Calculated properties

calcium ruthenium gallium nitride Ca<sub>2</sub>RuGaN (space group P4/mmm)
functional: GGA-PBEsol
volume: 18.1 Å³ per atom